Ba2 La1 Mo1 O6 (space group No. 12) by r2SCAN+U => ΔHf -2.99 eV/atom
C18H15N5O (space group No. 2) by r2SCAN+rVV10 => ΔHf -0.05 eV/atom
La3 Pt7 Rh2 (space group No. 166) by r2SCAN => ΔHf -0.93 eV/atom
Ag1 Ba4 (space group No. 125) by r2SCAN => ΔHf -0.05 eV/atom
Ca2Mn2O5 (space group Ima2) by r2SCAN+U => ΔHf -2.58 eV/atom
Cs1 La1 Mo2 O8 (space group No. 164) by r2SCAN => ΔHf -2.60 eV/atom
Ba2Rh2GeSi (space group P4mm) by r2SCAN+rVV10 => ΔHf -0.80 eV/atom
Ag1 Au6 Y1 (space group No. 12) by r2SCAN => ΔHf -0.38 eV/atom
SrCaPu2Te4 (space group P2/m) by r2SCAN+rVV10 => ΔHf -1.68 eV/atom
Al2 La6 N1 (space group No. 225) by r2SCAN => ΔHf -0.53 eV/atom
Cu1 Mn2 S4 (space group No. 227) by r2SCAN => ΔHf -0.79 eV/atom
Ca5 Sb6 Sr5 (space group No. 38) by r2SCAN+rVV10 => ΔHf -1.19 eV/atom